Na8Au3 (R-3m)
functional: r2SCAN+rVV10
shear modulus: 7 GPa
modulus of elasticity in tension: 20 GPa

InGeTe3 (R-3)
functional: r2SCAN+rVV10
shear modulus: 15 GPa
modulus of elasticity in tension: 38 GPa

KNiAlF6 (Imma)
functional: r2SCAN+U
shear modulus: 37 GPa
modulus of elasticity in tension: 92 GPa

rock-salt calcium telluride (Fm-3m)
functional: r2SCAN
shear modulus: 26 GPa
modulus of elasticity in tension: 65 GPa

CdMnGa4Se8 (P-4)
functional: r2SCAN+rVV10
shear modulus: 22 GPa
modulus of elasticity in tension: 55 GPa

Sr4In2N (I4_1/amd)
functional: r2SCAN
shear modulus: 26 GPa
modulus of elasticity in tension: 62 GPa

La4Ru3 (C2/m)
functional: r2SCAN
shear modulus: 12 GPa
modulus of elasticity in tension: 35 GPa

Nd4HgS2 (R-3m)
functional: r2SCAN
shear modulus: 19 GPa
modulus of elasticity in tension: 52 GPa

SrMgMn(PO4)2 (P-1)
functional: r2SCAN+U
shear modulus: 33 GPa
modulus of elasticity in tension: 88 GPa

Sb2TeBr (R-3m)
functional: r2SCAN+rVV10
shear modulus: 13 GPa
modulus of elasticity in tension: 33 GPa

MgCd7Se8 (F-43m)
functional: r2SCAN+rVV10
shear modulus: 15 GPa
modulus of elasticity in tension: 40 GPa

WNi6Al (P4/mmm)
functional: r2SCAN
shear modulus: 104 GPa
modulus of elasticity in tension: 271 GPa